Computed values

According to MACE-MPA-0 (machine-learned potential), TiNi6As [P4/mmm] has a polycrystalline shear modulus in the Voigt-Reuss-Hill approximation of 78.67 GPa, a VRH-averaged elastic modulus E of 206.6 GPa, an elastic modulus C11 of 262.7 GPa, an elastic modulus C12 of 143.4 GPa, an elastic modulus C13 of 140.0 GPa and an elastic modulus C33 of 287.9 GPa.
According to PET-OMat-S (machine-learned potential), SrCaCd2O4 [I4/mmm] has a polycrystalline shear modulus in the Voigt-Reuss-Hill approximation of 30.22 GPa, a VRH-averaged elastic modulus E of 81.24 GPa, an elastic modulus C11 of 266.2 GPa, an elastic modulus C12 of 89.68 GPa, an elastic modulus C13 of 3.50 GPa and an elastic modulus C33 of 134.1 GPa.
According to PET-OMAD-S (machine-learned potential), Ag2MgSnSTe3 [Cc] (at the lattice parameters of Ag2CdSnSTe3) has a polycrystalline shear modulus in the Voigt-Reuss-Hill approximation of 13.18 GPa, a VRH-averaged elastic modulus E of 35.56 GPa, a VRH Poisson's ratio of 0.349, a longitudinal wave velocity of the polycrystalline aggregate of 3.275 km/s, a transverse wave speed cT in a polycrystalline solid of 1.578 km/s and a θD^el of 169.3 K.
At the PET-OMat-S (machine-learned potential) level, CaYPd2As2 [P-3m1] shows a polycrystalline shear modulus in the Voigt-Reuss-Hill approximation of 25.75 GPa, a VRH-averaged elastic modulus E of 69.56 GPa, an elastic modulus C11 of 151.1 GPa, an elastic modulus C12 of 109.2 GPa, an elastic modulus C13 of 41.80 GPa and an elastic modulus C33 of 82.66 GPa.
At the MACE-MPA-0 (machine-learned potential) level, ZrCrIr6 [P4/mmm] shows a polycrystalline shear modulus in the Voigt-Reuss-Hill approximation of 173.6 GPa, a VRH-averaged elastic modulus E of 435.4 GPa, an elastic modulus C11 of 530.4 GPa, an elastic modulus C12 of 143.9 GPa, an elastic modulus C13 of 210.7 GPa and an elastic modulus C33 of 463.9 GPa.
According to PET-OMat-S (machine-learned potential), Y3TiCo8 [R3m] has a polycrystalline shear modulus in the Voigt-Reuss-Hill approximation of 28.46 GPa, a VRH-averaged elastic modulus E of 78.07 GPa, an elastic modulus C11 of 143.1 GPa, an elastic modulus C12 of 88.23 GPa, an elastic modulus C13 of 76.62 GPa and an elastic modulus C33 of 144.7 GPa.
According to SevenNet-l3i5 (machine-learned potential), Eu2Pt [Fm-3m] has a polycrystalline shear modulus in the Voigt-Reuss-Hill approximation of 14.45 GPa, a VRH-averaged elastic modulus E of 39.26 GPa, a VRH Poisson's ratio of 0.359, a longitudinal wave velocity of the polycrystalline aggregate of 2.733 km/s, a transverse wave speed cT in a polycrystalline solid of 1.283 km/s and a θD^el of 136.2 K.
At the EAM (force field) level, Co4Cu5Ni [P2/m] shows a polycrystalline shear modulus in the Voigt-Reuss-Hill approximation of 64.29 GPa, a VRH-averaged elastic modulus E of 168.2 GPa, a VRH Poisson's ratio of 0.308, a longitudinal wave velocity of the polycrystalline aggregate of 5.104 km/s, a transverse wave speed cT in a polycrystalline solid of 2.686 km/s and a θD^el of 397.2 K.